Calculated properties

Sn₂AlNaF₈ (space group #2) by r2SCAN shifted to the HSE06 gap -> refractive index extrapolated to infinite wavelength 1.60, ion-clamped dielectric constant 2.57, index of refraction at 589 nm 1.63, Δn(λ → ∞) 0.055, birefringence Δn at 589 nm 0.067, Abbe no. 31
NH4LiBeF4 (space group Pna21) by r2SCAN shifted to the HSE06 gap -> refractive index extrapolated to infinite wavelength 1.35, ion-clamped dielectric constant 1.82, index of refraction at 589 nm 1.35, Δn(λ → ∞) 0.004, birefringence Δn at 589 nm 0.004, Abbe no. 120
NpCl2F (space group Cm) by r2SCAN+rVV10 shifted to the HSE06 gap -> refractive index extrapolated to infinite wavelength 1.81, ion-clamped dielectric constant 3.29, index of refraction at 589 nm 1.84, Δn(λ → ∞) 0.051, birefringence Δn at 589 nm 0.056, Abbe no. 33
MnSrF₄ (space group #140) by r2SCAN+U shifted to the HSE06 gap -> refractive index extrapolated to infinite wavelength 1.49, ion-clamped dielectric constant 2.21, index of refraction at 589 nm 1.50, Δn(λ → ∞) 0.002, birefringence Δn at 589 nm 0.002, Abbe no. 83
HfCdNa₂O₄ (space group #10) by r2SCAN shifted to the HSE06 gap -> refractive index extrapolated to infinite wavelength 1.89, ion-clamped dielectric constant 3.56, index of refraction at 589 nm 1.92, Δn(λ → ∞) 0.111, birefringence Δn at 589 nm 0.123, Abbe no. 34
Pu₂SrRb₃O₉ (space group #8) by r2SCAN shifted to the HSE06 gap -> refractive index extrapolated to infinite wavelength 2.10, ion-clamped dielectric constant 4.41, index of refraction at 589 nm 2.23, Δn(λ → ∞) 0.059, birefringence Δn at 589 nm 0.072, photon energy at which the direct absorption coefficient reaches 1 μm⁻¹ 2.45 eV
AgKCsP (space group #11) by r2SCAN+rVV10 shifted to the HSE06 gap -> refractive index extrapolated to infinite wavelength 2.53, ion-clamped dielectric constant 6.42, index of refraction at 589 nm 3.19, Δn(λ → ∞) 0.363, birefringence Δn at 589 nm 1.284, photon energy at which the direct absorption coefficient reaches 1 μm⁻¹ 1.98 eV
Li2AgBr2Cl (space group Cmc21) by r2SCAN+rVV10 shifted to the HSE06 gap -> refractive index extrapolated to infinite wavelength 1.74, ion-clamped dielectric constant 3.02, index of refraction at 589 nm 1.77, Δn(λ → ∞) 0.007, birefringence Δn at 589 nm 0.008, Abbe no. 36
C₁₁H₁₂ClN (space group #4) by r2SCAN+rVV10 shifted to the HSE06 gap -> refractive index extrapolated to infinite wavelength 1.83, ion-clamped dielectric constant 3.34, index of refraction at 589 nm 1.89, Δn(λ → ∞) 0.276, birefringence Δn at 589 nm 0.328, Abbe no. 16
Cs3AuF2 (space group Pmc21) by r2SCAN+rVV10 shifted to the HSE06 gap -> refractive index extrapolated to infinite wavelength 1.89, ion-clamped dielectric constant 3.57, index of refraction at 589 nm 2.00, Δn(λ → ∞) 0.089, birefringence Δn at 589 nm 0.174, Abbe no. 8.2
CrYBa₂O₆ (space group #225) by r2SCAN+U shifted to the HSE06 gap -> refractive index extrapolated to infinite wavelength 2.49, ion-clamped dielectric constant 6.18, index of refraction at 589 nm 1.32, photon energy at which the direct absorption coefficient reaches 1 μm⁻¹ 1.85 eV, calculated blueshift of the absorption onset from the bandgap 0.00 eV, photon energy at which the direct absorption coefficient reaches 10 μm⁻¹ 1.86 eV
monoclinic rubidium molybdate by r2SCAN shifted to the HSE06 gap -> refractive index extrapolated to infinite wavelength 1.74, ion-clamped dielectric constant 3.02, index of refraction at 589 nm 1.77, Δn(λ → ∞) 0.018, birefringence Δn at 589 nm 0.019, Abbe no. 36
(C₆H₁₂N₁₀)Cl₂ (space group #2) by r2SCAN+rVV10 shifted to the HSE06 gap -> refractive index extrapolated to infinite wavelength 1.81, ion-clamped dielectric constant 3.28, index of refraction at 589 nm 1.91, Δn(λ → ∞) 0.530, birefringence Δn at 589 nm 0.720, photon energy at which the direct absorption coefficient reaches 1 μm⁻¹ 3.18 eV
Cu(C₄H₄N₂)(SCN) (space group #4) by r2SCAN+rVV10 shifted to the HSE06 gap -> refractive index extrapolated to infinite wavelength 1.99, ion-clamped dielectric constant 3.96, index of refraction at 589 nm 2.09, Δn(λ → ∞) 0.533, birefringence Δn at 589 nm 0.610, photon energy at which the direct absorption coefficient reaches 1 μm⁻¹ 2.54 eV
ZrLi₂Cs₂Te₄ (space group #21) by r2SCAN+rVV10 shifted to the HSE06 gap -> refractive index extrapolated to infinite wavelength 2.26, ion-clamped dielectric constant 5.13, index of refraction at 589 nm 2.48, Δn(λ → ∞) 0.010, birefringence Δn at 589 nm 0.034, photon energy at which the direct absorption coefficient reaches 1 μm⁻¹ 2.77 eV
VPaLiS₄ (space group #74) by r2SCAN shifted to the HSE06 gap -> refractive index extrapolated to infinite wavelength 2.60, ion-clamped dielectric constant 6.75, index of refraction at 589 nm 3.19, Δn(λ → ∞) 0.167, birefringence Δn at 589 nm 0.405, photon energy at which the direct absorption coefficient reaches 1 μm⁻¹ 1.98 eV